tetragonal CdScBi (P4/nmm) by HSE06 => computed E_g 0.00 eV
tetragonal AuCuBi2O2S2 (P-4m2), lattice parameters set to AgCuBi2O2S2 values by r2SCAN+D3(BJ) => average electron effective mass 0.28 m₀
tetragonal CdLi2SiTe4 (I-42m) by vdW-DF-cx => cell volume per atom 30.8 Å³ per atom
orthorhombic Y4AsP2Sb (Cmmm) by r2SCAN-L => N(E) within ~0.4 eV of E_F 0.102 states/eV per atom